Computed values

HSE06-D3(BJ)//r2SCAN+rVV10 with a CCSD(T) cluster correction predicts that the reaction O-H* + O-Ge(OH)3* → (O)2Ge(OH)2* + H2O (condensation; following O-H* + GeCl4 → O-GeCl3* + HCl and then O-GeCl3* + H2O → O-GeCl2(OH)* + HCl and then O-GeCl2(OH)* + H2O → O-GeCl(OH)2* + HCl and then O-GeCl(OH)2* + H2O → O-Ge(OH)3* + HCl; the grafted Ge is bonded to one O of the surface) on a-SiO2 surface with an areal OH density of 4.1 × 10¹⁴ cm⁻² (1.45 nm² supercell) (remark: not checked against measurements; one patch of a glass that a learned potential made) has an energy of the separated products relative to the initial state of 0.20 eV.
optB88-vdW//rev-vdW-DF2 predicts that the reaction Al(C2H5)(MeCp)* → Al(MeCp)* + C2H5* on Al-terminated D023-ZrAl3(110) (remark: this method puts whole depositions too far uphill) has a reaction energy for separately adsorbed reactants and products of -0.08 eV.
optB88-vdW//rev-vdW-DF2 predicts that the reaction dmap* → CH3CHCH2N(CH3)CH3* + O* on Al/Cu-terminated θ-CuAl2(101) (dmap: 1-dimethylamino-2-propoxide) (remark: not checked against measurements) has a reaction energy for separately adsorbed reactants and products of -0.81 eV.
HSE06-D3(BJ)//r2SCAN+rVV10 with a ωB97M-V cluster correction predicts that the etch step (*Ge)(*GeH)GeF2 → the surface without it + GeF2(g) (GeF2 leaving; once the site has reacted with 1 HF) on H-terminated Ge(110) (one H per surface Ge atom) (1.36 nm² surface cell) (remark: r2SCAN+rVV10 missed its lab check on desorption) has an energy change on reaction to the separated products of 1.17 eV and an E_des of the gaseous product of 0.41 eV.
optB88-vdW//rev-vdW-DF2 gives the reaction N2O* → N2* + O* on Rh(111) precovered with 3.0 PF3 per nm² (1.01 nm² cell) (remark: not checked against measurements) a reaction energy for separately adsorbed reactants and products of -2.65 eV.
r2SCAN+rVV10 gives the etch step (*N)2SiF2 + HF(g) + HF(g) → (*N)SiF3 + *NH + HF(g) (HF breaking the Si-N back bond, with a second HF as the proton's relay; once the site has reacted with 1 HF; the site also has a dative bond to *NH2) on β-Si3N4(0001) with a NH2 coverage of 6.0 nm⁻² and a NH coverage of 6.0 nm⁻² (1.50 nm² surface cell) (remark: not checked against measurements) a reaction energy at infinite separation of both reactants and products of -0.74 eV and a ΔE from separated reactants to adsorbed products, prior to desorption of -1.29 eV.
RPBE//rev-vdW-DF2 predicts that the reaction SiIN(C(CH3)(NCH3))(CH3)* → Me-amd* + SiI* on Ni/Si-terminated NiSi(010) (axes b < a < c) (Me-amd: N,N'-dimethylacetamidinate) (remark: not checked against measurements) has a reaction energy for separately adsorbed reactants and products of -0.90 eV.
r2SCAN+rVV10//rev-vdW-DF2 gives the reaction Al(CH3CH(CH2)CH3)3* + CuCl* → Al(CH3CH(CH2)CH3)3Cl* + Cu* on Al/Cu-terminated η2-CuAl(001) (axes b < c < a) (remark: this method puts whole depositions too far uphill; a pose with a barely broken bond is lower) a reaction energy for separately adsorbed reactants and products of 0.49 eV.
rev-vdW-DF2 predicts that Al(N(CH3)2)3* + RuCl2(CO)3* → Al(N(CH3)2)3Cl* + RuCl(CO)3* on the Al/Ru-terminated RuAl(110) surface (remark: this method puts whole depositions too far uphill) has a reaction energy for separately adsorbed reactants and products of -0.44 eV.
HSE06-D3(BJ)//r2SCAN+rVV10 predicts that the etch step *Ga + *NH + HF(g) + H2O(g) → *Ga-F + *NH-H + H2O(g) (HF splitting its H-F bond over Ga and NH, with H2O as the proton's relay) on GaN(10-10) surface with one OH on every surface Ga atom and one H on every surface N atom (0.99 nm² surface cell) (remark: not checked against measurements; other bonds change too) has an energy of reaction for infinitely separated reactants and products of -0.79 eV, a reaction energy before product desorption (relative to isolated reactants) of -1.45 eV and an E_des of the gaseous product of 0.66 eV.
rev-vdW-DF2 on r2SCAN+rVV10 geometries gives the reaction Ta-N + HBr → Ta-Br + H-N of one molecule with one Ta-N bond in a-Ta3N5 (local geometry of one site selected for a low transition state: Ta–N 1.93 Å, Ta–N–Ta 145°, 6 N nearest neighbours at the attacked Ta, 2 Ta at the leaving N) (remark: the same calculation in r2SCAN+rVV10 missed its lab check on reaction energies; a learned potential made the glass; other bonds change too; the search is unsure in glasses with a metal; the molecule falls apart with no barrier; the attacked bond doesn't fully break) an energy of the product minus that of the free molecule plus the empty glass of 0.16 eV.
r2SCAN+rVV10//rev-vdW-DF2 predicts that the decomposition of surface-bound CHNH to surface-bound HCN and hydrogen adatom on Pt(111) (remark: not checked against measurements) has a reaction energy for separately adsorbed reactants and products of 0.48 eV.
RPBE//rev-vdW-DF2 predicts that the elementary step *OH → *H + *O on the Al-terminated (10-11) surface of Ni2Al3 (remark: not checked against measurements) has a reaction energy for separately adsorbed reactants and products of -0.60 eV.
rev-vdW-DF2//r2SCAN+rVV10 gives the etch step Br2(g) → 2 Br (each on 1 Cu), with the surface's Cu-Cu formed, and Cu-Cu and Cu-Cu parted (Br2 breaking its Br-Br bond) on bare Cu2O(111) (1.24 nm² cell) (remark: not checked against measurements; the surface is metastable, as it has a lower form) a product energy relative to the separated reactants of -3.44 eV.
optB88-vdW//rev-vdW-DF2 gives the dissociation of adsorbed HCOOH into adsorbed COOH and H on O-precovered Ru(0001) (9.8 O atoms per nm²) (surface cell area 1.02 nm²) (remark: not checked against measurements) a reaction energy for separately adsorbed reactants and products of 0.29 eV.
r2SCAN+rVV10 predicts that the reaction Si-O + NH3 → Si-NH2 + H-O of one molecule with one Si-O bond in glassy SiO_x at x = 1.5 (Si44O66 structural model) (for a representative 1.62 Å Si–O bond, attacked Si coordinated by 3 O and 1 Si, leaving O by 2 Si, Si–O–Si angle 150°) (remark: this method missed its lab check on reaction energies; the glass is a bond-switching model; other bonds change too) has an energy of the product minus that of the free molecule plus the empty glass of 1.14 eV.